Ti<sub>2</sub>AlC in P6<sub>3</sub>/mmc, No. 194, interstitial argon (Ar<sub>i</sub>) diffusion, via a kick-out step in which Ar replaces a lattice Al atom by RPBE on rescaled r²SCAN geometries (remark: not checked against measurements; one hop wasn't confirmed by a DFT saddle, so a barrier may be higher; a lower path may have been missed) => migration barrier for diffusion within the (001) plane (without zero-point energy) 0.50 eV, migration barrier for diffusion within the (001) plane (with zero-point energy from r2SCAN) 0.47 eV
IrSi (iridium monosilicide) in Pnma, No. 62, interstitial bromine (Br<sub>i</sub>) diffusion, in its equilibrium configuration Br kicks out a host Si atom and occupies its site by r²SCAN+rVV10 on rescaled r²SCAN geometries (remark: not checked against measurements; the lowest interstitial has a host atom off its site, which may take a high barrier to reach; the small cell strains the interstitial, raising its energy; the small cell strains the saddle, raising its energy) => migration barrier for diffusion within the (001) plane (without zero-point energy) 1.61 eV, migration barrier for diffusion within the (001) plane (with zero-point energy from r2SCAN) 1.61 eV